First-principles data

- Pt4Sb4Zr3 (space group Pc): DFT (r2SCAN) V/N 23 Å³ per atom
- Sr3Sc2O6 (space group Cmcm), (011) surface: DFT (r2SCAN) γ_surf 0.9 J/m2